First-principles data

[HISS] Sc4Rh2Ga intermetallic in R-3m, No. 166, (0001) face, 7.3 Å slab (remark: doubtful: it includes the strain energy of another functional's geometry): γ_surf = 1.1 J/m2
[PET-MAD-S 1.6 (machine-learned potential)] Au5Zn4Al in P4/mmm (remark: doubtful: it relaxed to a cell whose proportions differ from the given one's by over 8%): cell volume per atom = 16 Å³/atom
[HSE06] beta1-AlCu3 in Fm-3m, No. 225, Sb dopant on an Al site (Sb_{Al}), sublattice concentration 1/8: DOS within ~0.4 eV of E_F = 0.227 states/eV per atom
[PBEsol+D3(BJ)] magnesium zinc selenide (MgZn6Se7) in R3m, No. 160, neutral Se-site vacancy (V_{Se}) (site 6 of 7), 42-atom supercell, referenced to the pure elements (remark: doubtful: it includes the strain energy of another functional's geometry): energy of formation = 3.8 eV